Computed values

When LaZnAsO (P4/nmm, #129) (temperature: 300) is calculated with Boltzmann equation in PET-MAD, on a structure that the potential relaxed and DFT didn't, the mean phonon thermal conductivity κph at 300 K from the Peierls-Boltzmann equation with a learned interatomic potential is 5.85 W/m·K, the κL along the highest-κL direction (BTE, MLIP, 300 K) is 7.55 W/m·K, the smallest principal value of the MLIP-based BTE lattice thermal conductivity tensor at 300 K is 2.46 W/m·K, the anisotropy factor κ_lat(max)/κ_lat(min) at T = 300 K from the BTE with MLIP force constants is 3.06, the average lattice thermal conductivity without isotope scattering at 300 K from the Boltzmann transport equation with a machine-learned interatomic potential is 5.89 W/m·K and the average fractional linewidth Γ/ω at T = 300 K from the phonon BTE with an ML potential is 2.15 %.
When GaAl₂As₃ (Imm2, #44) (temperature: 300) is calculated with Boltzmann equation in PET-MAD, on a structure that the potential relaxed and DFT didn't, the mean phonon thermal conductivity κph at 300 K from the Peierls-Boltzmann equation with a learned interatomic potential is 41.46 W/m·K, the κL along the highest-κL direction (BTE, MLIP, 300 K) is 44.41 W/m·K, the smallest principal value of the MLIP-based BTE lattice thermal conductivity tensor at 300 K is 39.39 W/m·K, the anisotropy factor κ_lat(max)/κ_lat(min) at T = 300 K from the BTE with MLIP force constants is 1.13, the average lattice thermal conductivity without isotope scattering at 300 K from the Boltzmann transport equation with a machine-learned interatomic potential is 42.12 W/m·K and the average fractional linewidth Γ/ω at T = 300 K from the phonon BTE with an ML potential is 0.38 %.
We ran Boltzmann equation in PET-MAD, on a structure that the potential relaxed and DFT didn't on Ag₂MgSnTe₄ (I-4, #82) (temperature: 300) and found that its mean phonon thermal conductivity κph at 300 K from the Peierls-Boltzmann equation with a learned interatomic potential is 1.23 W/m·K, its κL along the highest-κL direction (BTE, MLIP, 300 K) is 1.23 W/m·K, its smallest principal value of the MLIP-based BTE lattice thermal conductivity tensor at 300 K is 1.22 W/m·K, its anisotropy factor κ_lat(max)/κ_lat(min) at T = 300 K from the BTE with MLIP force constants is 1.01, its average lattice thermal conductivity without isotope scattering at 300 K from the Boltzmann transport equation with a machine-learned interatomic potential is 1.23 W/m·K and its average fractional linewidth Γ/ω at T = 300 K from the phonon BTE with an ML potential is 4.04 %.
When CaPtAuRhO6 (P2/m) (temperature: 300) is calculated with Boltzmann equation in PET-MAD, on a structure that the potential relaxed and DFT didn't, the mean phonon thermal conductivity κph at 300 K from the Peierls-Boltzmann equation with a learned interatomic potential is 35.66 W/m·K, the κL along the highest-κL direction (BTE, MLIP, 300 K) is 41.18 W/m·K, the smallest principal value of the MLIP-based BTE lattice thermal conductivity tensor at 300 K is 29.08 W/m·K, the anisotropy factor κ_lat(max)/κ_lat(min) at T = 300 K from the BTE with MLIP force constants is 1.42, the average lattice thermal conductivity without isotope scattering at 300 K from the Boltzmann transport equation with a machine-learned interatomic potential is 35.88 W/m·K and the average fractional linewidth Γ/ω at T = 300 K from the phonon BTE with an ML potential is 0.71 %.
When Al₄GeO₈ (P-4m2, #115) (temperature: 300) is calculated with Boltzmann equation in PET-MAD, on a structure that the potential relaxed and DFT didn't, the mean phonon thermal conductivity κph at 300 K from the Peierls-Boltzmann equation with a learned interatomic potential is 29.69 W/m·K, the κL along the highest-κL direction (BTE, MLIP, 300 K) is 30.89 W/m·K, the smallest principal value of the MLIP-based BTE lattice thermal conductivity tensor at 300 K is 27.28 W/m·K, the anisotropy factor κ_lat(max)/κ_lat(min) at T = 300 K from the BTE with MLIP force constants is 1.13, the average lattice thermal conductivity without isotope scattering at 300 K from the Boltzmann transport equation with a machine-learned interatomic potential is 30.45 W/m·K and the average fractional linewidth Γ/ω at T = 300 K from the phonon BTE with an ML potential is 0.68 %.
When TlMg₃PdV₃O₁₂ (C2/c, #15) (temperature: 300) is calculated with Boltzmann equation in PET-MAD, on a structure that the potential relaxed and DFT didn't, the mean phonon thermal conductivity κph at 300 K from the Peierls-Boltzmann equation with a learned interatomic potential is 2.37 W/m·K, the κL along the highest-κL direction (BTE, MLIP, 300 K) is 2.61 W/m·K, the smallest principal value of the MLIP-based BTE lattice thermal conductivity tensor at 300 K is 2.19 W/m·K, the anisotropy factor κ_lat(max)/κ_lat(min) at T = 300 K from the BTE with MLIP force constants is 1.19, the average lattice thermal conductivity without isotope scattering at 300 K from the Boltzmann transport equation with a machine-learned interatomic potential is 2.39 W/m·K and the average fractional linewidth Γ/ω at T = 300 K from the phonon BTE with an ML potential is 2.00 %.
We ran Boltzmann equation in PET-MAD, on a structure that the potential relaxed and DFT didn't on KCuF₃ (potassium copper fluoride) (I4/mcm, #140) (temperature: 300) and found that its mean phonon thermal conductivity κph at 300 K from the Peierls-Boltzmann equation with a learned interatomic potential is 2.88 W/m·K, its κL along the highest-κL direction (BTE, MLIP, 300 K) is 3.30 W/m·K, its smallest principal value of the MLIP-based BTE lattice thermal conductivity tensor at 300 K is 2.67 W/m·K, its anisotropy factor κ_lat(max)/κ_lat(min) at T = 300 K from the BTE with MLIP force constants is 1.24, its average lattice thermal conductivity without isotope scattering at 300 K from the Boltzmann transport equation with a machine-learned interatomic potential is 2.88 W/m·K and its average fractional linewidth Γ/ω at T = 300 K from the phonon BTE with an ML potential is 5.53 %.
We ran Boltzmann equation in PET-MAD, on a structure that the potential relaxed and DFT didn't on MgGeB₂O₆ (R-3, #148) (temperature: 300) and found that its mean phonon thermal conductivity κph at 300 K from the Peierls-Boltzmann equation with a learned interatomic potential is 16.72 W/m·K, its κL along the highest-κL direction (BTE, MLIP, 300 K) is 19.21 W/m·K, its smallest principal value of the MLIP-based BTE lattice thermal conductivity tensor at 300 K is 11.75 W/m·K, its anisotropy factor κ_lat(max)/κ_lat(min) at T = 300 K from the BTE with MLIP force constants is 1.64, its average lattice thermal conductivity without isotope scattering at 300 K from the Boltzmann transport equation with a machine-learned interatomic potential is 17.53 W/m·K and its average fractional linewidth Γ/ω at T = 300 K from the phonon BTE with an ML potential is 0.81 %.
When Li5BaYCdBi2Sb2 (P3m1) (temperature: 300) is calculated with Boltzmann equation in PET-MAD, on a structure that the potential relaxed and DFT didn't, the mean phonon thermal conductivity κph at 300 K from the Peierls-Boltzmann equation with a learned interatomic potential is 0.87 W/m·K, the κL along the highest-κL direction (BTE, MLIP, 300 K) is 0.99 W/m·K, the smallest principal value of the MLIP-based BTE lattice thermal conductivity tensor at 300 K is 0.63 W/m·K, the anisotropy factor κ_lat(max)/κ_lat(min) at T = 300 K from the BTE with MLIP force constants is 1.56, the average lattice thermal conductivity without isotope scattering at 300 K from the Boltzmann transport equation with a machine-learned interatomic potential is 0.88 W/m·K and the average fractional linewidth Γ/ω at T = 300 K from the phonon BTE with an ML potential is 5.97 %.
We ran Boltzmann equation in PET-MAD, on a structure that the potential relaxed and DFT didn't on ordered In₀.₅Ga₀.₅N (P-4m2, #115) (temperature: 300) and found that its mean phonon thermal conductivity κph at 300 K from the Peierls-Boltzmann equation with a learned interatomic potential is 93.82 W/m·K, its κL along the highest-κL direction (BTE, MLIP, 300 K) is 102.91 W/m·K, its smallest principal value of the MLIP-based BTE lattice thermal conductivity tensor at 300 K is 75.64 W/m·K, its anisotropy factor κ_lat(max)/κ_lat(min) at T = 300 K from the BTE with MLIP force constants is 1.36, its average lattice thermal conductivity without isotope scattering at 300 K from the Boltzmann transport equation with a machine-learned interatomic potential is 100.30 W/m·K and its average fractional linewidth Γ/ω at T = 300 K from the phonon BTE with an ML potential is 0.30 %.
When ordered Mg₃As₁.₅P₀.₅ (P-3m1, #164) (temperature: 300) is calculated with Boltzmann equation in PET-MAD, on a structure that the potential relaxed and DFT didn't, the mean phonon thermal conductivity κph at 300 K from the Peierls-Boltzmann equation with a learned interatomic potential is 1.72 W/m·K, the κL along the highest-κL direction (BTE, MLIP, 300 K) is 1.78 W/m·K, the smallest principal value of the MLIP-based BTE lattice thermal conductivity tensor at 300 K is 1.69 W/m·K, the anisotropy factor κ_lat(max)/κ_lat(min) at T = 300 K from the BTE with MLIP force constants is 1.05, the average lattice thermal conductivity without isotope scattering at 300 K from the Boltzmann transport equation with a machine-learned interatomic potential is 1.74 W/m·K and the average fractional linewidth Γ/ω at T = 300 K from the phonon BTE with an ML potential is 4.47 %.
We ran Boltzmann equation in PET-MAD, on a structure that the potential relaxed and DFT didn't on Ba₃ScSb₃ (C2/m, #12) (temperature: 300) and found that its mean phonon thermal conductivity κph at 300 K from the Peierls-Boltzmann equation with a learned interatomic potential is 0.61 W/m·K, its κL along the highest-κL direction (BTE, MLIP, 300 K) is 0.71 W/m·K, its smallest principal value of the MLIP-based BTE lattice thermal conductivity tensor at 300 K is 0.48 W/m·K, its anisotropy factor κ_lat(max)/κ_lat(min) at T = 300 K from the BTE with MLIP force constants is 1.48, its average lattice thermal conductivity without isotope scattering at 300 K from the Boltzmann transport equation with a machine-learned interatomic potential is 0.61 W/m·K and its average fractional linewidth Γ/ω at T = 300 K from the phonon BTE with an ML potential is 3.13 %.
When Sc2HfO5 (Cmcm) (temperature: 300, grain: 20) is calculated with Boltzmann equation in PET-MAD, on a structure that the potential relaxed and DFT didn't, the mean phonon thermal conductivity κph at 300 K from the Peierls-Boltzmann equation with a learned interatomic potential is 11.52 W/m·K, the κL along the highest-κL direction (BTE, MLIP, 300 K) is 14.72 W/m·K, the smallest principal value of the MLIP-based BTE lattice thermal conductivity tensor at 300 K is 8.25 W/m·K, the anisotropy factor κ_lat(max)/κ_lat(min) at T = 300 K from the BTE with MLIP force constants is 1.78, the average lattice thermal conductivity without isotope scattering at 300 K from the Boltzmann transport equation with a machine-learned interatomic potential is 11.55 W/m·K and the average fractional linewidth Γ/ω at T = 300 K from the phonon BTE with an ML potential is 1.61 %.
When Mg₄VO₅ (Immm, #71) (temperature: 300) is calculated with Boltzmann equation in PET-OMat, on a structure that the potential relaxed and DFT didn't, the mean phonon thermal conductivity κph at 300 K from the Peierls-Boltzmann equation with a learned interatomic potential is 22.97 W/m·K, the κL along the highest-κL direction (BTE, MLIP, 300 K) is 29.05 W/m·K, the smallest principal value of the MLIP-based BTE lattice thermal conductivity tensor at 300 K is 18.41 W/m·K, the anisotropy factor κ_lat(max)/κ_lat(min) at T = 300 K from the BTE with MLIP force constants is 1.58, the average lattice thermal conductivity without isotope scattering at 300 K from the Boltzmann transport equation with a machine-learned interatomic potential is 24.04 W/m·K and the average fractional linewidth Γ/ω at T = 300 K from the phonon BTE with an ML potential is 1.01 %.
We ran Boltzmann equation in PET-MAD, on a structure that the potential relaxed and DFT didn't on YHSe (P-6m2, #187) (temperature: 300, grain: 20) and found that its mean phonon thermal conductivity κph at 300 K from the Peierls-Boltzmann equation with a learned interatomic potential is 18.57 W/m·K, its κL along the highest-κL direction (BTE, MLIP, 300 K) is 21.25 W/m·K, its smallest principal value of the MLIP-based BTE lattice thermal conductivity tensor at 300 K is 17.23 W/m·K, its anisotropy factor κ_lat(max)/κ_lat(min) at T = 300 K from the BTE with MLIP force constants is 1.23, its average lattice thermal conductivity without isotope scattering at 300 K from the Boltzmann transport equation with a machine-learned interatomic potential is 22.04 W/m·K and its average fractional linewidth Γ/ω at T = 300 K from the phonon BTE with an ML potential is 0.34 %.
We ran Boltzmann equation in PET-OMat, on a structure that the potential relaxed and DFT didn't on Mg₇CrS₈ (I4/mmm, #139) (temperature: 300) (remark: without scattering by spins) and found that its mean phonon thermal conductivity κph at 300 K from the Peierls-Boltzmann equation with a learned interatomic potential is 6.53 W/m·K, its κL along the highest-κL direction (BTE, MLIP, 300 K) is 6.59 W/m·K, its smallest principal value of the MLIP-based BTE lattice thermal conductivity tensor at 300 K is 6.51 W/m·K, its anisotropy factor κ_lat(max)/κ_lat(min) at T = 300 K from the BTE with MLIP force constants is 1.01, its average lattice thermal conductivity without isotope scattering at 300 K from the Boltzmann transport equation with a machine-learned interatomic potential is 6.62 W/m·K and its lattice thermal conductivity κa at 300 K (Boltzmann transport, ML potential) is 6.51 W/m·K.
When Y2W3O12 (I41/a) (temperature: 300) is calculated with Boltzmann equation in PET-MAD, on a structure that the potential relaxed and DFT didn't, the mean phonon thermal conductivity κph at 300 K from the Peierls-Boltzmann equation with a learned interatomic potential is 1.60 W/m·K, the average lattice thermal conductivity without isotope scattering at 300 K from the Boltzmann transport equation with a machine-learned interatomic potential is 1.60 W/m·K, the average fractional linewidth Γ/ω at T = 300 K from the phonon BTE with an ML potential is 3.63 %, the off-diagonal share of the lattice thermal conductivity at 300 K in an MLIP-based BTE calculation is 30.10 %, the 4ph share of the total scattering rate of heat-carrying phonons at 300 K (phonon BTE with an ML potential) is 6.4 % and the Λ at κ_cum/κL = 0.5 (MLP-based phonon BTE, 300 K) is 4.4 nm.
We ran Boltzmann equation in PET-MAD, on a structure that the potential relaxed and DFT didn't on ordered Ga₀.₅Al₀.₅F₃ (R-3, #148) (temperature: 300) and found that its mean phonon thermal conductivity κph at 300 K from the Peierls-Boltzmann equation with a learned interatomic potential is 11.37 W/m·K, its κL along the highest-κL direction (BTE, MLIP, 300 K) is 13.99 W/m·K, its smallest principal value of the MLIP-based BTE lattice thermal conductivity tensor at 300 K is 10.06 W/m·K, its anisotropy factor κ_lat(max)/κ_lat(min) at T = 300 K from the BTE with MLIP force constants is 1.39, its average lattice thermal conductivity without isotope scattering at 300 K from the Boltzmann transport equation with a machine-learned interatomic potential is 11.40 W/m·K and its average fractional linewidth Γ/ω at T = 300 K from the phonon BTE with an ML potential is 1.54 %.
When CuAlO₂ (copper aluminum oxide) (R-3m, #166) (temperature: 300) is calculated with Boltzmann equation in PET-MAD, on a structure that the potential relaxed and DFT didn't, the mean phonon thermal conductivity κph at 300 K from the Peierls-Boltzmann equation with a learned interatomic potential is 61.43 W/m·K, the κL along the highest-κL direction (BTE, MLIP, 300 K) is 81.02 W/m·K, the smallest principal value of the MLIP-based BTE lattice thermal conductivity tensor at 300 K is 51.64 W/m·K, the anisotropy factor κ_lat(max)/κ_lat(min) at T = 300 K from the BTE with MLIP force constants is 1.57, the average lattice thermal conductivity without isotope scattering at 300 K from the Boltzmann transport equation with a machine-learned interatomic potential is 62.72 W/m·K and the average fractional linewidth Γ/ω at T = 300 K from the phonon BTE with an ML potential is 1.02 %. When CuAlO2 (R-3m) is measured, the thermal conductivity is 3.5 W/(m K) (delafossite, 298 K).
When WO3 (P63) (temperature: 300) is calculated with Boltzmann equation in PET-MAD, on a structure that the potential relaxed and DFT didn't, the mean phonon thermal conductivity κph at 300 K from the Peierls-Boltzmann equation with a learned interatomic potential is 4.56 W/m·K, the κL along the highest-κL direction (BTE, MLIP, 300 K) is 7.51 W/m·K, the smallest principal value of the MLIP-based BTE lattice thermal conductivity tensor at 300 K is 3.09 W/m·K, the anisotropy factor κ_lat(max)/κ_lat(min) at T = 300 K from the BTE with MLIP force constants is 2.43, the average lattice thermal conductivity without isotope scattering at 300 K from the Boltzmann transport equation with a machine-learned interatomic potential is 4.71 W/m·K and the average fractional linewidth Γ/ω at T = 300 K from the phonon BTE with an ML potential is 3.21 %.
We ran Boltzmann equation in PET-OMat, on a structure that the potential relaxed and DFT didn't on SnVBO₄ (Pnma, #62) (temperature: 300) and found that its mean phonon thermal conductivity κph at 300 K from the Peierls-Boltzmann equation with a learned interatomic potential is 4.83 W/m·K, its κL along the highest-κL direction (BTE, MLIP, 300 K) is 5.89 W/m·K, its smallest principal value of the MLIP-based BTE lattice thermal conductivity tensor at 300 K is 3.90 W/m·K, its anisotropy factor κ_lat(max)/κ_lat(min) at T = 300 K from the BTE with MLIP force constants is 1.51, its average lattice thermal conductivity without isotope scattering at 300 K from the Boltzmann transport equation with a machine-learned interatomic potential is 4.89 W/m·K and its average fractional linewidth Γ/ω at T = 300 K from the phonon BTE with an ML potential is 1.84 %.
We ran Boltzmann equation in PET-MAD, on a structure that the potential relaxed and DFT didn't on TiGe₂O₆ (P4₂/mnm, #136) (temperature: 300) and found that its mean phonon thermal conductivity κph at 300 K from the Peierls-Boltzmann equation with a learned interatomic potential is 19.82 W/m·K, its κL along the highest-κL direction (BTE, MLIP, 300 K) is 23.92 W/m·K, its smallest principal value of the MLIP-based BTE lattice thermal conductivity tensor at 300 K is 17.77 W/m·K, its anisotropy factor κ_lat(max)/κ_lat(min) at T = 300 K from the BTE with MLIP force constants is 1.35, its average lattice thermal conductivity without isotope scattering at 300 K from the Boltzmann transport equation with a machine-learned interatomic potential is 20.25 W/m·K and its average fractional linewidth Γ/ω at T = 300 K from the phonon BTE with an ML potential is 1.52 %.
We ran Boltzmann equation in PET-MAD, on a structure that the potential relaxed and DFT didn't on Bi₄CuRh₄SnIr₃Te₃Se₈ (R3, #146) (temperature: 300) and found that its mean phonon thermal conductivity κph at 300 K from the Peierls-Boltzmann equation with a learned interatomic potential is 2.32 W/m·K, its κL along the highest-κL direction (BTE, MLIP, 300 K) is 2.72 W/m·K, its smallest principal value of the MLIP-based BTE lattice thermal conductivity tensor at 300 K is 2.12 W/m·K, its anisotropy factor κ_lat(max)/κ_lat(min) at T = 300 K from the BTE with MLIP force constants is 1.28, its average lattice thermal conductivity without isotope scattering at 300 K from the Boltzmann transport equation with a machine-learned interatomic potential is 2.33 W/m·K and its average fractional linewidth Γ/ω at T = 300 K from the phonon BTE with an ML potential is 1.60 %.
We ran Boltzmann equation in PET-MAD, on a structure that the potential relaxed and DFT didn't on MgSc2O4 (Fd-3m) (temperature: 300) and found that its mean phonon thermal conductivity κph at 300 K from the Peierls-Boltzmann equation with a learned interatomic potential is 23.09 W/m·K, its κL along the highest-κL direction (BTE, MLIP, 300 K) is 23.09 W/m·K, its smallest principal value of the MLIP-based BTE lattice thermal conductivity tensor at 300 K is 23.09 W/m·K, its anisotropy factor κ_lat(max)/κ_lat(min) at T = 300 K from the BTE with MLIP force constants is 1.00, its average lattice thermal conductivity without isotope scattering at 300 K from the Boltzmann transport equation with a machine-learned interatomic potential is 23.27 W/m·K and its average fractional linewidth Γ/ω at T = 300 K from the phonon BTE with an ML potential is 1.03 %.
We ran Boltzmann equation in PET-MAD, on a structure that the potential relaxed and DFT didn't on KCdInTe₃ (Cc, #9) (temperature: 300) and found that its mean phonon thermal conductivity κph at 300 K from the Peierls-Boltzmann equation with a learned interatomic potential is 0.34 W/m·K, its κL along the highest-κL direction (BTE, MLIP, 300 K) is 0.42 W/m·K, its smallest principal value of the MLIP-based BTE lattice thermal conductivity tensor at 300 K is 0.18 W/m·K, its anisotropy factor κ_lat(max)/κ_lat(min) at T = 300 K from the BTE with MLIP force constants is 2.32, its average lattice thermal conductivity without isotope scattering at 300 K from the Boltzmann transport equation with a machine-learned interatomic potential is 0.34 W/m·K and its average fractional linewidth Γ/ω at T = 300 K from the phonon BTE with an ML potential is 4.65 %.
When delafossite YCuO₂ (R-3m, #166) (temperature: 300) is calculated with Boltzmann equation in PET-MAD, on a structure that the potential relaxed and DFT didn't, the mean phonon thermal conductivity κph at 300 K from the Peierls-Boltzmann equation with a learned interatomic potential is 21.58 W/m·K, the κL along the highest-κL direction (BTE, MLIP, 300 K) is 25.87 W/m·K, the smallest principal value of the MLIP-based BTE lattice thermal conductivity tensor at 300 K is 19.44 W/m·K, the anisotropy factor κ_lat(max)/κ_lat(min) at T = 300 K from the BTE with MLIP force constants is 1.33, the average lattice thermal conductivity without isotope scattering at 300 K from the Boltzmann transport equation with a machine-learned interatomic potential is 21.79 W/m·K and the average fractional linewidth Γ/ω at T = 300 K from the phonon BTE with an ML potential is 1.63 %.
We ran Boltzmann equation in PET-MAD, on a structure that the potential relaxed and DFT didn't on BaPtO₃ (barium platinate) (Cmcm, #63) (temperature: 300) and found that its mean phonon thermal conductivity κph at 300 K from the Peierls-Boltzmann equation with a learned interatomic potential is 22.12 W/m·K, its κL along the highest-κL direction (BTE, MLIP, 300 K) is 36.19 W/m·K, its smallest principal value of the MLIP-based BTE lattice thermal conductivity tensor at 300 K is 11.51 W/m·K, its anisotropy factor κ_lat(max)/κ_lat(min) at T = 300 K from the BTE with MLIP force constants is 3.14, its average lattice thermal conductivity without isotope scattering at 300 K from the Boltzmann transport equation with a machine-learned interatomic potential is 22.41 W/m·K and its average fractional linewidth Γ/ω at T = 300 K from the phonon BTE with an ML potential is 1.66 %.
We ran Boltzmann equation in PET-MAD, on a structure that the potential relaxed and DFT didn't on Ba₂CaBi₂ (Cmc2₁, #36) (temperature: 300) and found that its mean phonon thermal conductivity κph at 300 K from the Peierls-Boltzmann equation with a learned interatomic potential is 1.01 W/m·K, its κL along the highest-κL direction (BTE, MLIP, 300 K) is 1.26 W/m·K, its smallest principal value of the MLIP-based BTE lattice thermal conductivity tensor at 300 K is 0.84 W/m·K, its anisotropy factor κ_lat(max)/κ_lat(min) at T = 300 K from the BTE with MLIP force constants is 1.49, its average lattice thermal conductivity without isotope scattering at 300 K from the Boltzmann transport equation with a machine-learned interatomic potential is 1.02 W/m·K and its average fractional linewidth Γ/ω at T = 300 K from the phonon BTE with an ML potential is 1.56 %.
We ran Boltzmann equation in PET-OMat, on a structure that the potential relaxed and DFT didn't on Mg₃NiO₄ (Pm-3m, #221) (temperature: 300, grain: 20) and found that its mean phonon thermal conductivity κph at 300 K from the Peierls-Boltzmann equation with a learned interatomic potential is 26.70 W/m·K, its κL along the highest-κL direction (BTE, MLIP, 300 K) is 26.70 W/m·K, its smallest principal value of the MLIP-based BTE lattice thermal conductivity tensor at 300 K is 26.70 W/m·K, its anisotropy factor κ_lat(max)/κ_lat(min) at T = 300 K from the BTE with MLIP force constants is 1.00, its average lattice thermal conductivity without isotope scattering at 300 K from the Boltzmann transport equation with a machine-learned interatomic potential is 27.89 W/m·K and its average fractional linewidth Γ/ω at T = 300 K from the phonon BTE with an ML potential is 1.23 %.
We ran Boltzmann equation in PET-MAD, on a structure that the potential relaxed and DFT didn't on LaAuTe₂ (Pbcm, #57) (temperature: 300) and found that its mean phonon thermal conductivity κph at 300 K from the Peierls-Boltzmann equation with a learned interatomic potential is 0.76 W/m·K, its κL along the highest-κL direction (BTE, MLIP, 300 K) is 1.03 W/m·K, its smallest principal value of the MLIP-based BTE lattice thermal conductivity tensor at 300 K is 0.40 W/m·K, its anisotropy factor κ_lat(max)/κ_lat(min) at T = 300 K from the BTE with MLIP force constants is 2.57, its average lattice thermal conductivity without isotope scattering at 300 K from the Boltzmann transport equation with a machine-learned interatomic potential is 0.77 W/m·K and its average fractional linewidth Γ/ω at T = 300 K from the phonon BTE with an ML potential is 3.64 %.
When LaRh3O6 (C2/m) (temperature: 300) is calculated with Boltzmann equation in PET-MAD, on a structure that the potential relaxed and DFT didn't, the mean phonon thermal conductivity κph at 300 K from the Peierls-Boltzmann equation with a learned interatomic potential is 19.27 W/m·K, the κL along the highest-κL direction (BTE, MLIP, 300 K) is 29.86 W/m·K, the smallest principal value of the MLIP-based BTE lattice thermal conductivity tensor at 300 K is 5.87 W/m·K, the anisotropy factor κ_lat(max)/κ_lat(min) at T = 300 K from the BTE with MLIP force constants is 5.08, the average lattice thermal conductivity without isotope scattering at 300 K from the Boltzmann transport equation with a machine-learned interatomic potential is 19.28 W/m·K and the average fractional linewidth Γ/ω at T = 300 K from the phonon BTE with an ML potential is 0.74 %.
When Cs₆GaSb₅ (Pmmn, #59) (temperature: 300) is calculated with Boltzmann equation in PET-MAD, on a structure that the potential relaxed and DFT didn't, the mean phonon thermal conductivity κph at 300 K from the Peierls-Boltzmann equation with a learned interatomic potential is 0.38 W/m·K, the κL along the highest-κL direction (BTE, MLIP, 300 K) is 0.69 W/m·K, the smallest principal value of the MLIP-based BTE lattice thermal conductivity tensor at 300 K is 0.22 W/m·K, the anisotropy factor κ_lat(max)/κ_lat(min) at T = 300 K from the BTE with MLIP force constants is 3.12, the average lattice thermal conductivity without isotope scattering at 300 K from the Boltzmann transport equation with a machine-learned interatomic potential is 0.38 W/m·K and the average fractional linewidth Γ/ω at T = 300 K from the phonon BTE with an ML potential is 3.55 %.